{"compound": "amorphous InGaZnO4 cooled from the melt at 270 K/ps", "system": "O atom (bonded to 1 In and 3 Zn at 1.89 to 2.17 Å) (the lower in coupling of 2 such), sample 8, generated by quenching, no defect introduced", "method": "r²SCAN with semicore states", "remark": "such values missed their lab check; a learned potential made the glass", "quadrupole coupling C_Q of ¹⁷O [MHz]": 2.58}